Calculated properties

AlMnTe4 in No. 10, 2D form, number of layers: 1 / r²SCAN+rVV10 / magnetic moment: 0.5 μB/atom
Pt5Cr, film, in (010) orientation,, t ≈ 12 Å, outermost Pt atoms replaced with Au / DFT-PBEsol / magnetic moment: 0.5 μB/atom
Eu in P63/mmc / PBEsol+SOC / magnetic moment: 7.5 μB/atom
Ta2TiSe4 in No. 12 / HISS / magnetic moment: 0.2 μB/atom
InAl2GaCo3 in No. 12 / DFT-r2SCAN / magnetic moment: 0.2 μB/atom
AlFe3V2 in No. 123, (110) slab, d_slab = 8.0 Å / DFT-PBEsol / magnetic moment: 0.0 μB/atom
NiBaO2, film, in (100) orientation,, t ≈ 14 Å, outermost O atoms replaced with Se / DFT-PBEsol / magnetic moment: 0.0 μB/atom
Ni2PtCo3FeMn in No. 10 / AM05 / magnetic moment: 1.6 μB/atom
Co4Pd in R-3m, (11-20) surface, 6.3 Å film / HSEsol (remark: doubtful: the cells may be in different spin or electronic states, so their differences needn't come from the stated change) / magnetic moment: 1.7 μB/atom
NiCoFe3, film, in (11-20) orientation,, t ≈ 7 Å, outermost Fe atoms replaced with Al / DFT-HSE06 / magnetic moment: 1.6 μB/atom
IrSc6O12 in No. 148 / optB88-vdW / magnetic moment: 0.2 μB/atom
Mn2NbZr in No. 225, (110) slab, d_slab = 8.7 Å / DFT-r2SCAN / magnetic moment: 1.2 μB/atom
VO2 in I41/amd / AM05 / magnetic moment: 0.3 μB/atom
MnHf5Sb2 in No. 140 / DFT-r2SCAN / magnetic moment: 0.2 μB/atom
CuNi2 in No. 15 / DFT-HSE06 / magnetic moment: 0.6 μB/atom
Ru2Ni3Pt5Pd2 in Imm2 / DFT-PBEsol / magnetic moment: 0.0 μB/atom